We ran HSE06 + transition-state theory with a kT/h prefactor on a Si dangling bond backed by two C and one N near the nitrided SiO2/4H-SiC(11-20) interface (0.6 Å into the 4H-SiC from interface 2, total charge -1, reaction: Si-H + H in a bond of the channel → bare Si + H2) (remark: one path at one site in one model; the bonds that change differ from those named; this method missed its lab check) and found that its log₁₀ of the forward reaction rate (s⁻¹) including zero-point energy at 125 °C is -6.0, its log₁₀ of the forward reaction rate (s⁻¹) including zero-point energy at 400 °C is 2.0, its zero-point-corrected log10 of the reverse reaction rate in s⁻¹ at 125 °C is 6.6 and its zero-point-corrected log10 of the reverse reaction rate in s⁻¹ at 400 °C is 9.4.
When an N dangling bond (backed by two Si) near the interface of Si3N4 on the polar faces of GaN (3.3 Å into the amorphous Si3N4 from interface 2, the N face, (000-1), of GaN against Si3N4, total charge 0, reaction: N-H → bare N + H on a nearby anion) is calculated with HSE06 + transition-state theory with a kT/h prefactor (remark: one path at one site in one model; the reactants have a lower arrangement; not checked against measurements), the log₁₀ of the forward reaction rate (s⁻¹) including zero-point energy at 125 °C is -7.2 and the log₁₀ of the forward reaction rate (s⁻¹) including zero-point energy at 400 °C is 1.2.
When a regular Si-O bond near the interface of nitrided SiO2 on Si(001) (0.9 Å into the amorphous SiO2 from interface 1, total charge 0, reaction: among the atoms of Si-O + H2, a step that breaks H-H and forms Si-H and O-H) is calculated with r2SCAN + transition-state theory with a kT/h prefactor (remark: one path at one site in one model; a more direct path may be much lower; a higher saddle may be missing; not checked against measurements), the log₁₀ of the forward reaction rate (s⁻¹) including zero-point energy at 125 °C is -27.0, the log₁₀ of the forward reaction rate (s⁻¹) including zero-point energy at 400 °C is -10.5, the zero-point-corrected log10 of the reverse reaction rate in s⁻¹ at 125 °C is 5.6 and the zero-point-corrected log10 of the reverse reaction rate in s⁻¹ at 400 °C is 8.8.
We ran HSE06 + transition-state theory with a kT/h prefactor on a Si dangling bond (backed by one Ge, one O and one Si) near the interface of HfO2/SiO2 on Si0.5Ge0.5(001) strained to Si (0.4 Å into the Si0.5Ge0.5 from interface 4, the lower (001) face of Si0.5Ge0.5 against SiO2, total charge +1, reaction: Si-H + H in a bond of the channel → bare Si + H2) (remark: one path at one site in one model; this method missed its lab check) and found that its log₁₀ of the forward reaction rate (s⁻¹) including zero-point energy at 125 °C is -1.5, its log₁₀ of the forward reaction rate (s⁻¹) including zero-point energy at 400 °C is 4.6, its zero-point-corrected log10 of the reverse reaction rate in s⁻¹ at 125 °C is 2.3 and its zero-point-corrected log10 of the reverse reaction rate in s⁻¹ at 400 °C is 6.8.
We ran HISS + transition-state theory with a kT/h prefactor on missing O atom near the interface of amorphous Al2O3 with amorphous InGaZnO4 (1.6 Å into the amorphous InGaZnO4 from interface 2, total charge 0, reaction: the O vacancy + H2 → 2 H on its cations) (remark: one path at one site in one model; not checked against measurements) and found that its log₁₀ of the forward reaction rate (s⁻¹) including zero-point energy at 125 °C is -3.7, its log₁₀ of the forward reaction rate (s⁻¹) including zero-point energy at 400 °C is 3.3, its zero-point-corrected log10 of the reverse reaction rate in s⁻¹ at 125 °C is 0.1 and its zero-point-corrected log10 of the reverse reaction rate in s⁻¹ at 400 °C is 5.5.
We ran HSE06 + transition-state theory with a kT/h prefactor on a threefold-coordinated As with a dangling bond, bonded to one As, one Ga and one In, near the interface of Al2O3 on the As-terminated In0.5Ga0.5As(001) surface (1.4 Å into the In0.5Ga0.5As from interface 2, the lower As-terminated (001) face of In0.5Ga0.5As against Al2O3, total charge 0, reaction: As-H → bare As + H on a nearby anion) (remark: one path at one site in one model; not checked against measurements) and found that its log₁₀ of the forward reaction rate (s⁻¹) including zero-point energy at 125 °C is 5.8 and its log₁₀ of the forward reaction rate (s⁻¹) including zero-point energy at 400 °C is 9.0.
When trivalent Si center back-bonded to two Si atoms and one O atom near the interface of Si(001)/SiO2/HfO2 (0.5 Å into the Si from interface 4, the lower (001) face of Si against SiO2, total charge 0, reaction: Si• + H2O → Si-OH + H) is calculated with LC-ωPBE + transition-state theory with a kT/h prefactor (remark: one path at one site in one model; the molecule starts bonded to another atom; the released atom ends up bonded, not free; not checked against measurements), the log₁₀ of the forward reaction rate (s⁻¹) including zero-point energy at 125 °C is -4.9 and the log₁₀ of the forward reaction rate (s⁻¹) including zero-point energy at 400 °C is 2.6.
We ran HISS + transition-state theory with a kT/h prefactor on a threefold-coordinated Si atom bonded to two Ge and one O close to the interface between a HfO2/SiO2 bilayer and Si0.75Ge0.25(001) epitaxially strained to Si (0.4 Å into the Si0.75Ge0.25 from interface 4, the lower (001) face of Si0.75Ge0.25 against SiO2, total charge 0, reaction: Si• + HCl → Si-Cl + H) (remark: one path at one site in one model; the released atom ends up bonded, not free; not checked against measurements) and found that its log₁₀ of the forward reaction rate (s⁻¹) including zero-point energy at 125 °C is 1.4 and its log₁₀ of the forward reaction rate (s⁻¹) including zero-point energy at 400 °C is 6.3.
We ran r2SCAN + transition-state theory with a kT/h prefactor on a Ge dangling bond (backed by three Ge) near the interface of GeO2 on Ge(001) (1.5 Å into the Ge from interface 2, total charge 0, reaction: Ge• + H2 → Ge-H + H) (remark: one path at one site in one model; the released atom ends up bonded, not free; the reactants have a lower arrangement; not checked against measurements) and found that its log₁₀ of the forward reaction rate (s⁻¹) including zero-point energy at 125 °C is 4.6 and its log₁₀ of the forward reaction rate (s⁻¹) including zero-point energy at 400 °C is 8.2.
We ran r2SCAN + transition-state theory with a kT/h prefactor on near-interfacial V_O in model 2 of an amorphous SiO2/InGaZnO4 bilayer, both layers amorphous (6.4 Å into the amorphous InGaZnO4 from interface 2, total charge +2, reaction: H in the O vacancy + H on a nearby anion → the vacancy + H2) (remark: one path at one site in one model; an end point may not be fully relaxed; not checked against measurements) and found that its log₁₀ of the forward reaction rate (s⁻¹) including zero-point energy at 125 °C is -0.6, its log₁₀ of the forward reaction rate (s⁻¹) including zero-point energy at 400 °C is 5.1, its zero-point-corrected log10 of the reverse reaction rate in s⁻¹ at 125 °C is 8.5 and its zero-point-corrected log10 of the reverse reaction rate in s⁻¹ at 400 °C is 10.5.
When a dangling-bond center As2O≡In• near the interface between HfO2 and an In-terminated InAs(001) substrate (0.3 Å into the InAs from interface 1, the upper cation-terminated (001) face of InAs against HfO2, total charge 0, reaction: In-H → bare In + H in a nearby bond) is calculated with HISS + transition-state theory with a kT/h prefactor (remark: one path at one site in one model; the bonds that change differ from those named; not checked against measurements), the log₁₀ of the forward reaction rate (s⁻¹) including zero-point energy at 125 °C is -7.5, the log₁₀ of the forward reaction rate (s⁻¹) including zero-point energy at 400 °C is 1.1, the zero-point-corrected log10 of the reverse reaction rate in s⁻¹ at 125 °C is 10.1 and the zero-point-corrected log10 of the reverse reaction rate in s⁻¹ at 400 °C is 11.5.
We ran HSE06 + transition-state theory with a kT/h prefactor on missing O atom near the interface of amorphous Al2O3 with amorphous InGa3Zn2O8 (2.0 Å into the amorphous Al2O3 from interface 1, total charge +2, reaction: H in the O vacancy + H on a nearby anion → the vacancy + H2) (remark: one path at one site in one model; not checked against measurements) and found that its log₁₀ of the forward reaction rate (s⁻¹) including zero-point energy at 125 °C is -7.3, its log₁₀ of the forward reaction rate (s⁻¹) including zero-point energy at 400 °C is 1.2, its zero-point-corrected log10 of the reverse reaction rate in s⁻¹ at 125 °C is 6.4 and its zero-point-corrected log10 of the reverse reaction rate in s⁻¹ at 400 °C is 9.3.